{"formula": "amorphous indium gallium zinc oxide with an atomic ratio of In:Ga:Zn = 2:3:1", "case": "In atom (bonded to 6 O at 2.09 to 2.31 Å), defect-free, quenched sample 1", "xc": "LAK on r²SCAN geometries", "remark": "such values missed their lab check, which had only other elements; a learned potential made the glass", "quadrupole coupling C_Q of ¹¹⁵In [MHz]": 214}
{"formula": "atomic oxygen adsorbed on rhodium (111) with oxygen preadsorbed at 11.9 atoms/nm²", "case": "1.01 nm² cell", "xc": "r²SCAN+rVV10//rev-vdW-DF2", "remark": "the same calculation in rev-vdW-DF2 missed its lab check on clean surfaces; the slab's lower magnetic state isn't used", "formation energy (against H2O(g) and H2(g)) [eV]": 1.37, "change in adsorption energy from the clean surface (positive if weaker) [eV]": 1.21}
{"formula": "the gas-phase dissociative ionization e⁻ + SiMe(OMe) → Si(OMe)⁺ + CH3 + 2 e⁻", "xc": "B2GP-PLYP-D3(BJ)//ωB97X-D3(BJ)", "remark": "not checked against measurements", "thermochemical threshold energy at 0 K [eV]": 9.21}
{"formula": "Ir(111) surface, no adsorbates or surface termination groups", "case": "reaction MoOCl4 → MoOCl3* + Cl* (dissociative adsorption), 1.02 nm² cell", "xc": "rev-vdW-DF2//r²SCAN+rVV10", "remark": "r2SCAN+rVV10 missed its lab check on barriers; a higher saddle may lie on the way; a lower path may exist; the saddle covers only a later part of the step", "activation barrier (from the start of the path) [eV]": 0.04, "transition-state energy (relative to the separated reactants) [eV]": -2.73, "reverse barrier [eV]": 0.34}
{"formula": "dissociative electron attachment to gas-phase CH3Cl yielding H⁻ and CH2Cl", "xc": "PBE0-D3(BJ)//ωB97X-D3(BJ)", "remark": "not checked against measurements", "thermochemical threshold energy at 0 K [eV]": 3.46}
{"formula": "gas-phase reaction Al(Me-amd)(CH3)2 → Al(Me-amd) + C2H6", "case": "Me-amd: N,N'-dimethylacetamidinate", "xc": "r²SCAN+rVV10//PBE0-D3(BJ)", "remark": "not checked against measurements", "reaction enthalpy at 298 K [kJ/mol]": 199.7}
{"formula": "the gas-phase dissociative electron attachment e⁻ + Hdmpd → (CH3)2CCHCCH2 + CH3⁻", "case": "parent molecule: 2,4-dimethyl-1,3-pentadiene", "xc": "PBE0-D3(BJ)//ωB97X-D3(BJ)", "remark": "not checked against measurements", "thermochemical threshold energy at 0 K [eV]": 3.58}
{"formula": "O_i in bcc Mo at the asymmetric Σ75 GB (3 -4 0)/(2 -11 10), 52.2°", "case": "site ranked 42 of 142 from the most stable by a learned potential, 0.67 solute atoms per nm²", "xc": "PBEsol", "remark": "not checked against measurements", "segregation energy from its most stable site in bulk Mo (negative if bound) [eV]": -1.83}
{"formula": "monoclinic (P21/c) ZrO2 with Ca on 3.12% of the cation sites and compensating vacancies on 1.56% of the O sites", "case": "clamped to the polar phase's (001) plane at -3% biaxial strain, in its own lowest orientation, one quasi-random Zr31CaO63 cell", "xc": "PBEsol", "remark": "not checked against measurements", "theoretical band gap (counting any defect levels) [eV]": 3.65}
{"formula": "TiN(001)/a-ZrO2/TiN(001) MIM structure with 5.2 added oxygen atoms per nm²", "case": "Ti atom (bonded to 3 O at 1.92 to 2.08 Å and 4 N at 2.24 to 2.37 Å; bonded to the added O; 0.6 Å outside the electrode's outer plane) at interstitial O (1.7 Å into the amorphous ZrO2 from the electrode's outer plane) in a stack", "xc": "r²SCAN ΔSCF", "remark": "atoms' shifts narrowly missed their lab check; one small model of the interface; includes a wider rearrangement of the stack; atoms move off their sites", "core-level Ti 2p binding-energy shift (relative to the same atom without the defect) [eV]": 0.28}
{"formula": "single Ru adatom on TiN(111) with 1 ML of O occupying the sites of the next N layer", "xc": "r²SCAN+rVV10", "remark": "an idealized termination", "distance to the nearest O atom (at its lowest site) [Å]": 2.10, "height above the clean surface's outermost atom (at its lowest site) [Å]": 1.04, "Bader charge (at its lowest site) [e]": 0.64, "magnitude of its Hirshfeld spin moment (at its lowest site) [μB]": 1.98}
{"formula": "amorphous In-Ga-Zn oxide (In:Ga:Zn = 2:2:1)", "case": "O atom (bonded to 1 In, 2 Ga and 1 Zn; to 1 In, 1 Ga and 1 Zn without the defect; 2.62 Å from the defect) at interstitial H (charge -1; as a hydroxyl; nearest metals Ga at 2.4 Å, Zn at 2.4 Å, Ga at 2.6 Å, In at 2.8 Å and Zn at 2.9 Å)", "xc": "HSE06 on r²SCAN geometries", "remark": "such values missed their lab check; a learned potential made the glass; it may ionize in a larger cell; metals trap two of the electrons, and in HSE06 such forms are almost never as stable as charge +1", "quadrupole coupling C_Q of ¹⁷O [MHz]": -3.24}